Compound & Space group & Functional & Result \\
\hline
Pd6Ge2Sb & P-62m & r2SCAN & elastic constant (C11) 218 GPa; elastic constant (C12) 147 GPa; elastic constant (C13) 138 GPa; elastic constant (C33) 139 GPa; elastic constant (C44) 65.0 GPa \\
SnNi$_{3}$Se$_{2}$S$_{2}$ & C2 & r2SCAN & shear modulus 22.4 GPa; Young's modulus 59.7 GPa; Poisson ratio 0.33; density 5.46 g/cm³; hydrostatic bulk modulus 58.4 GPa; universal anisotropy index 1.1 \\